| formula | symmetry | case | theory | remark | result |
|---|---|---|---|---|---|
| ScCrS3 | #148 | neutral V_{Sc}, supercell size: 30 atoms | HSE06 hybrid DFT | - | avg. 1NN radial relaxation around the defect (+ outward, − inward) 0.093 Å; maximum host-atom displacement 0.150 Å |
| Ti2RuNiSb2 | #122 | (110) facet, 10.6 Å thick film | r²SCAN+rVV10 | - | ionisation energy 4.35 eV |
| GeSiC2 | Ama2 | (100) surface, 13.2 Å film | r2SCAN meta-GGA | doubtful: the cells may differ in a second way, such as a distortion that only some of them made, so their differences needn't come from the stated change | surface energy γ -0.27 J/m² |
| CaMg2AsP | #65 | - | GAM | - | calculated VBM–CBM gap 0.00 eV |
| Pb3SnS4 | #31 | neutral Sn_{Pb} (site 1 of 2), relative to the pure elements, supercell of 32 atoms | DFT (PBEsol) | - | formation enthalpy 0.21 eV |
| CaPd6In6 | #12 | neutral Pd_{In} (14-fold site), supercell size: 26 atoms | vdW-DF3-opt2 | - | near-Fermi-level density of states (DOS, window half-width ≈ 0.4 eV) 0.465 states/eV per atom |
| In5N2As2Sb | #8 | (010) facet, 6.0 Å thick film | DFT (PBEsol) | - | calculated VBM–CBM gap 0.67 eV |
| PtCu | #26 | (110) facet, 11.4 Å thick film | optPBE-vdW | - | calculated VBM–CBM gap 0.00 eV |
| YCu2Ga2 | #129 | (100) facet, 8.1 Å thick film | DFT-LDA | - | surface energy γ 1.59 J/m² |
| Nb2WRuO8 | Cmmm | - | DFT (PBEsol) | without LO-TO splitting | highest Γ-point phonon frequency 748 1/cm |
| Ti5Ge3 | P63/mcm | Fe substituting for Ge, 1 in 12 | r2SCAN meta-GGA | - | unit-cell parameter a 7.525 Å; length of lattice vector c 5.197 Å; average distance from the dopant site to its 11 nearest neighbors 2.690 Å; ΔV/V (per-atom volumes) -0.671 % |
| Hf2IrNi3Si4 | #115 | Al_{Ni} (8-fold site), 1 out of 12 | r2SCAN meta-GGA | - | near-Fermi-level density of states (DOS, window half-width ≈ 0.4 eV) 0.327 states/eV per atom |